Calculated properties

## PtTiBa (P4/nmm)
r2SCAN results
V/N: 26.6 Å3/atom

## IrFr<sub>3</sub>F<sub>6</sub>(110) surface (Fm-3m), 6.8 Å thin film
r2SCAN results
remark: doubtful: the cells may differ in a second way, such as a distortion that only some of them made, so their differences needn't come from the stated change
surface formation energy: 0.19 J m-2

## Co<sub>3</sub>YO<sub>6</sub> (C2/m)
HSEsol results
calculated largest gap near E<sub>F</sub>: 3.984 eV
calculated HOMO-LUMO energy gap ΔE<sub>HL</sub>: 3.984 eV

## CrRh8 (I4/mmm), (110) surface, 11.3 Å film
HISS results
calculated energy gap: 0.00 eV